Computed values

MgGe0.75Si0.25As2 (I-42d), disordered solid solution by HSE06 → calculated bandgap bowing coefficient b 0.25 eV
ZnGe0.893Si0.107As2 (I-42d), disordered solid solution by HSE06 → calculated bandgap bowing coefficient b 0.16 eV
ZnGeAs1.25P0.75 (I-42d), random alloy by HSE06 → calculated bandgap bowing coefficient b 0.19 eV